ClO4PSn2 [Ama2, No. 40]; PBEsol (remark: doubtful); mean electron mass: 0.57 m_e
moschelite (HgI), pressure: 1 GPa; rev-vdW-DF2; mean electron mass: 0.16 m_e